PtCu5(001) surface (P2/m), 18.7-Å-thick slab by r²SCAN → density of states within about 0.2 eV of the Fermi level 0.335 states/eV per atom